Calculated properties

We ran B3LYP-D4/C-PCM with no outer waters on [Fe(CN)$_{3}$(H$_{2}$O)$_{3}$]- (solvent: water) (octahedral, quintet, ligand bound by 3 C; ligand, in any protonation state: cyanide) (remark: a species may have a lower form) and found that its distance from Fe to the nearest C donor atom of the ligand is 2.160 Å, its longest bond length from Fe to the ligand's C is 2.179 Å, its shortest Fe–O(water) distance is 2.259 Å and its d$_{max}$(Fe–OH2) is 2.339 Å.